Calculated properties

Compound & Space group & Functional & Result & observed \\
\hline
Cs2ZrBr5Cl & I4mm & PET-OMAD-S (machine-learned potential) & bulk modulus 11 GPa & - \\
ScNi2 & Fd-3m & r²SCAN & cell length a 6.848 Å; mass density 6.715 g/cm^3; mean nearest-neighbour distance 2.560 Å; shortest Sc–neighbor distance in the first coordination shell 2.839 Å; d_max from Sc to its first coordination shell 2.965 Å & a = 6.926 Å (C15 Cu2Mg type) \\